Calculations on MoPtNi in Imm2, no. 44 with r²SCAN yield a density of states N(E) averaged over approximately EF ± 0.2 eV of 0.625 states/eV per atom and a mean Fermi speed of 4.451 10⁵ m/s.
Calculations on SiGeN2O in P2_1, no. 4 with r²SCAN yield a GH of 81.69 GPa, an aggregate Young's modulus Y (VRH) of 193.9 GPa and an E_mix (ref. Si2N2O and Ge2N2O, both Cmc21) of 2.644 meV per atom.
Calculations on the ordered In0.5Ga0.5As (11-20) surface in P3m1, no. 156 (4.2 Å film) with r2SCAN+D4 yield an E_vac − E_CBM of 3.64 eV.
Calculations on MnCr2S4 in I41/amd with GGA-PBEsol yield a lattice constant a of 6.973 Å and a lattice parameter c of 9.850 Å.
Calculations on InGa5AsSb5 in Cm with LAK (remark: doubtful: it includes the strain energy of another functional's geometry) yield an E_mix (ref. Ga6AsSb5 and In6AsSb5, both Cm) of 11.26 meV per atom.
Calculations on 2H-Si0.5Ge0.5 with rev-vdW-DF2 yield a mixing energy relative to Si and Ge in the P63/mmc structure of 45.67 meV per atom.
With PBE+D3(BJ), we obtain for Si substituting for N (next to 4 Ga) in Ga2AlN2As in P3m1 (1 in 8) (remark: doubtful: it includes the strain energy of another functional's geometry) a substitutional energy of 1.72 eV.
Calculations on the ordered Hf0.5Zr0.5 (11-20) surface in P-6m2, no. 187 (6.3 Å film) with GGA-PBE (remark: doubtful) yield a density of states N(E) averaged over approximately EF ± 0.2 eV of 1.064 states/eV per atom.
Calculations on the (0001) surface of CoTiO3 in R-3 (9.3 Å film) with GGA-PBE yield a ⟨dNN⟩ of 1.899 Å and a closest atom–atom distance of 1.860 Å.
Calculations on Bi substituting for Sn (site 1 of 2) in Li3Ag3Sn2 in Pmm2 (1 in 8) with GGA-PBEsol (remark: doubtful: it includes the strain energy of another functional's geometry) yield a substitutional energy of 0.16 eV.
Calculations on Va_{Ge}^0 (site 12 of 15) in ordered Si0.0625Ge0.9375 in P3m1, no. 156 (48-atom cell, Ge-rich) with PET-OMat-S (machine-learned potential) yield an E_f of 2.39 eV.
Calculations on HfAl3 in C2/m with GGA-PBEsol yield a density of states N(E) averaged over approximately EF ± 0.4 eV of 0.272 states/eV per atom.
With vdW-DF-cx, we obtain for a two-dimensional (2D) nanosheet of 2H-WSSe (1 layer) (remark: doubtful) an E_vac − E_VBM of 5.18 eV.
Calculations on Rb_{Ca} (site 1 of 2) in Ca2ZnGe3H2 in Pm, no. 6 (1 in 8) with GGA-PBE yield a substitutional energy of 1.85 eV.
Calculations on PbZrBr6 in P312 with LDA yield a mean atomic volume of 31.8 Å³/atom.
Calculations on Va_{O}^0 (site 2 of 3) in θ-aluminum oxide in C2/m, no. 12 (30-atom cell) with GGA-PBEsol yield an average outward movement of the atoms coordinating the defect site of -0.080 Å and a greatest distance moved by any host atom of 0.149 Å.
Calculations on S_{i}^0 in ordered MoS0.5Se1.5 in P3m1, no. 156 (24-atom cell, from the pure elements) with PBE+D3(BJ) yield an E_f of 2.65 eV.
With PET-OMat-S (machine-learned potential), we obtain for PbGe5 in C2/m, no. 12 a lowest optical phonon frequency at Γ (imaginary shown as negative) of 13.09 cm⁻¹.
With GGA-PBEsol, we obtain for ordered Sn0.125Si0.875 in Pmm2, no. 25 a mean atomic volume of 21.6 Å³/atom.
With GGA-PBEsol, we obtain for rock salt barium telluride an enthalpy of formation of -1.78 eV per atom. Experimentally, it has a formation enthalpy of -266 kJ/mol (NaCl type (B1), 298 K).
With HSE06@PBE, we obtain for the (110) surface of RhTaO4 in I41md (4.7 Å film) a theoretical direct gap Eg,dir of 2.839 eV.
With r2SCAN+rVV10, we obtain for Bi substituting for Te (next to 3 Ti) in TiMoSe2Te2 in P3m1 (1 in 8) a density of states N(E) averaged over approximately EF ± 0.4 eV of 0.382 states/eV per atom.
Calculations on P_{Te} in ordered Sn0.5Ge0.5Se0.5Te0.5 in R3m, no. 160 (1 in 7) with GGA-PBEsol yield a lattice constant a of 4.141 Å, a lattice parameter c of 20.49 Å, an avg. dopant–NN distance (3 neighbors) of 2.527 Å and a relative change in mean atomic volume of -3.225 %.
Calculations on B4 magnesium selenide with PBEsol+D3 (remark: doubtful: it includes the strain energy of another functional's geometry) yield an enthalpy of formation of -1.22 eV per atom. In experiments on MgSe (phase not stated), the formation enthalpy is -65.2 kcal/mol (298 K).